Computed values

trigonal Al₃Pd₂ in P-3m1, D513 structure, in tension along [0001], other stresses relaxed
functional: r2SCAN
minimum phonon frequency over q-points commensurate with a small supercell at a tensile strain of 15% (excluding acoustic modes at Γ, imaginary given as negative): 1.67 THz